Calculated properties

RPBE on r²SCAN+rVV10 geometries run on one V atom on free-standing monolayer 1H-WS2 with one S vacancy in the upper face (remark: the same calculation in r2SCAN+rVV10 missed its lab check) finished: binding energy (at its deepest site, against the free atom, positive if bound) = 3.34 eV, energy relative to the free atom (at the transition state for passing through) = 1.06 eV, energy relative to an adatom on the pristine sheet (at its deepest site) = -1.80 eV, energy relative to an adatom on the pristine sheet (at the transition state for passing through) = 2.61 eV
r²SCAN+rVV10 run on single Ga atom on S-deficient freestanding monolayer 1T-TiS2, one S atom removed from the top surface (remark: this method missed its lab check) finished: binding energy (at its deepest site, against the free atom, positive if bound) = 2.99 eV, energy relative to the free atom (at the transition state for passing through) = -0.82 eV, energy relative to bulk Ga (at its deepest site) = 0.04 eV, energy relative to bulk Ga (at the transition state for passing through) = 2.21 eV, energy relative to an adatom on the pristine sheet (at its deepest site) = 0.00 eV, energy relative to an adatom on the pristine sheet (at the transition state for passing through) = 2.17 eV
RPBE on r²SCAN+rVV10 geometries run on single Bi atom on freestanding pristine monolayer 1T-HfSe2 (remark: the same calculation in r2SCAN+rVV10 missed its lab check; may not be converged) finished: binding energy (at its deepest site, against the free atom, positive if bound) = 0.01 eV, energy relative to the free atom (at the transition state for passing through) = 2.78 eV
RPBE on rescaled r²SCAN geometries run on hexagonal Ru (space group P6_3/mmc), pair of substitutional titanium atoms on the Ru sublattice, 96-site supercell, 4.19 Å apart, on lattice sites 4.27 Å apart, sharing 3 host neighbours (remark: the same calculation in r2SCAN missed its lab check on indium's pairs in Cu and Ag) finished: binding energy (positive if they attract) = -0.166 eV
HSE06+rVV10 on r²SCAN+rVV10 geometries run on lone gold adatom on suspended monolayer 1H-WSe2 with one W vacancy and its entire first Se coordination shell of six atoms also vacant (remark: the same calculation in r2SCAN+rVV10 missed its lab check; the empty opening is metastable) finished: binding energy (at its deepest site, against the free atom, positive if bound) = 5.24 eV, energy relative to an adatom on the pristine sheet (at its deepest site) = -4.44 eV
HSE06-D3(BJ) on r²SCAN+rVV10 geometries run on free-standing 1H-WS2 monolayer with one top-face S monovacancy and a single Se atom on the sheet (remark: barely checked against measurements) finished: binding energy (at its deepest site, against the free atom, positive if bound) = 5.88 eV
rev-vdW-DF2 on r²SCAN+rVV10 geometries run on one Nb atom on free-standing monolayer 1T-HfSe2 with one Se vacancy in the upper face (remark: the same calculation in r2SCAN+rVV10 missed its lab check) finished: binding energy (at its deepest site, against the free atom, positive if bound) = 5.25 eV
HSE06+rVV10 on r²SCAN+rVV10 geometries run on one Zn atom on free-standing graphene with a single C vacancy (remark: the same calculation in r2SCAN+rVV10 missed its lab check) finished: binding energy (at its deepest site, against the free atom, positive if bound) = 1.45 eV, energy relative to the free atom (at the transition state for passing through) = 0.23 eV, energy relative to an adatom on the pristine sheet (at its deepest site) = -1.30 eV, energy relative to an adatom on the pristine sheet (at the transition state for passing through) = 0.38 eV